First-principles data

| Crystal | Symmetry | System | Functional | Bulk modulus [GPa] |
|---|---|---|---|---|
| ordered MgSnP₀.₅As₁.₅ | Pm | - | MACE-MPA-0 (machine-learned potential) | 50 |
| Hg3S2Se | R3m | on the lattice of Cd3S2Se | PBEsol | 64 |
| ScCo₂Ga₄ | R3̄m | lattice fixed to that of ScIr₂Ga₄ | r²SCAN | 79 |
| Fe₆CoNi₅ | P2/m | - | PET-OMat-S (machine-learned potential) | 164 |
| CsSrSb | P6₃/mmc | - | r²SCAN | 25 |
| NbPSe | P4/nmm | - | PET-OMat-S (machine-learned potential) | 56 |
| Zn₅HgS₄Se₂ | P3m1 | - | Stillinger-Weber (force field) | 81 |
| Sr₂ZnPAs | Cmc2₁ | - | SevenNet-0 (machine-learned potential) | 44 |
| TiCo₂PtSi₄ | Pm | - | SevenNet-0 (machine-learned potential) | 154 |
| BaSrAgBi | F4̄3m | - | PET-OMAD-S (machine-learned potential) | 32 |
| NaBi2 | Fd-3m | - | MACE-MPA-0 (machine-learned potential) | 31 |
| Ru7Ni3 | P-6m2 | - | PET-OMat-S (machine-learned potential) | 258 |